With r2SCAN+U, we obtain for MgV5O10 (P1) a magnetic moment per atom of 0.4 μB/atom. Calculations on FeCa₂O₃Cl (P4/nmm) with r2SCAN+U yield a magnetic moment per atom of 0.0 μB/atom.